When the reaction (Cp)* → CHCHCHCHCH* on Al/Rh-terminated RhAl(110) is calculated with rev-vdW-DF2, the C···C distance in the TS, breaking bond is 2.14 angstrom, the rigid-slab imaginary frequency at the first-order saddle point, given as a positive number is 431 cm^-1, the q<sub>ads</sub>(TS), net Bader charge is -1.03 e and the ZPE(TS) − ZPE(reactant state) is -0.10 eV. When the elementary step CHCH(O)CHCHC* + * → CCHCHCHO* + CH* on W(110) is calculated with rev-vdW-DF2, the C···C distance in the TS, breaking bond is 2.00 angstrom, the rigid-slab imaginary frequency at the first-order saddle point, given as a positive number is 376 cm^-1, the q<sub>ads</sub>(TS), net Bader charge is -2.64 e and the ZPE(TS) − ZPE(reactant state) is -0.04 eV. We ran rev-vdW-DF2 on the reaction CCHCHCHC* → CHCHCHC* + C* on Ru(0001) and found that its C···C distance in the TS, breaking bond is 2.26 angstrom, its rigid-slab imaginary frequency at the first-order saddle point, given as a positive number is 199 cm^-1, its q<sub>ads</sub>(TS), net Bader charge is -1.18 e and its ZPE(TS) − ZPE(reactant state) is -0.08 eV. When the elementary step CHCHCHCHC* + * → CHCHCHC* + CH* on Rh(111) is calculated with rev-vdW-DF2, the C···C distance in the TS, breaking bond is 1.96 angstrom, the rigid-slab imaginary frequency at the first-order saddle point, given as a positive number is 360 cm^-1, the q<sub>ads</sub>(TS), net Bader charge is -0.59 e and the ZPE(TS) − ZPE(reactant state) is -0.08 eV. When the elementary step CH<sub>2</sub>C(CH<sub>2</sub>)N* + * → CH<sub>2</sub>CN* + CH<sub>2</sub>* on Si-terminated NiSi<sub>2</sub>(111) is calculated with rev-vdW-DF2, the C···C distance in the TS, breaking bond is 2.23 angstrom, the rigid-slab imaginary frequency at the first-order saddle point, given as a positive number is 330 cm^-1, the q<sub>ads</sub>(TS), net Bader charge is -1.84 e and the ZPE(TS) − ZPE(reactant state) is -0.10 eV. When the reaction chain-C6* → CCCC* + C2* on Al/Co-terminated CoAl(110) (chain-C6: a chain of bare carbon atoms) is calculated with rev-vdW-DF2 (remark: the barrier may be too low, as DFT didn't follow the whole path), the C···C distance in the TS, breaking bond is 1.92 angstrom, the rigid-slab imaginary frequency at the first-order saddle point, given as a positive number is 239 cm^-1, the q<sub>ads</sub>(TS), net Bader charge is -3.31 e and the ZPE(TS) − ZPE(reactant state) is -0.02 eV. We ran rev-vdW-DF2 on the reaction C2H5* → CH3* + CH2* on Al-terminated Al3Ta(110) and found that its C···C distance in the TS, breaking bond is 2.33 angstrom, its rigid-slab imaginary frequency at the first-order saddle point, given as a positive number is 440 cm^-1, its q<sub>ads</sub>(TS), net Bader charge is -1.30 e and its ZPE(TS) − ZPE(reactant state) is -0.12 eV. When the elementary step CHC(C)O* + * → CCO* + CH* on Cu(111) is calculated with rev-vdW-DF2 (remark: a lower path, on which other bonds change too, may exist), the C···C distance in the TS, breaking bond is 1.91 angstrom, the rigid-slab imaginary frequency at the first-order saddle point, given as a positive number is 500 cm^-1, the q<sub>ads</sub>(TS), net Bader charge is -1.05 e and the ZPE(TS) − ZPE(reactant state) is -0.06 eV. We ran rev-vdW-DF2 on the reaction CCCC* → CCC* + C* on Ir(211) and found that its C···C distance in the TS, breaking bond is 2.14 angstrom, its rigid-slab imaginary frequency at the first-order saddle point, given as a positive number is 356 cm^-1, its q<sub>ads</sub>(TS), net Bader charge is -1.17 e and its ZPE(TS) − ZPE(reactant state) is -0.03 eV. We ran rev-vdW-DF2 on the elementary step CCCCC* + * → CCC* + C2* on Al-terminated Al<sub>3</sub>Ti(110) and found that its C···C distance in the TS, breaking bond is 2.15 angstrom, its rigid-slab imaginary frequency at the first-order saddle point, given as a positive number is 474 cm^-1 and its ZPE(TS) − ZPE(reactant state) is -0.06 eV. When the elementary step CH<sub>2</sub>CO* + * → CH<sub>2</sub>* + CO* on Mo(111) is calculated with rev-vdW-DF2, the C···C distance in the TS, breaking bond is 1.93 angstrom, the rigid-slab imaginary frequency at the first-order saddle point, given as a positive number is 289 cm^-1, the q<sub>ads</sub>(TS), net Bader charge is -1.49 e and the ZPE(TS) − ZPE(reactant state) is -0.10 eV. When the reaction cyclo[CCCHCHCHCHCHCH]* → CHCHCHCHCCCHCH* on Si-terminated IrSi(011) (axes b < a < c) is calculated with rev-vdW-DF2, the C···C distance in the TS, breaking bond is 2.03 angstrom, the rigid-slab imaginary frequency at the first-order saddle point, given as a positive number is 396 cm^-1, the q<sub>ads</sub>(TS), net Bader charge is -1.55 e and the ZPE(TS) − ZPE(reactant state) is -0.06 eV.